Calculated properties

Task: estimate the the study of adsorption in HSE06+D4 (starting from r²SCAN's structures) result for ZrTaN(0 0 1) (space group P4/nmm).
Answer: energy of adsorption of hydrogen from D4-corrected HSE06 0.12 eV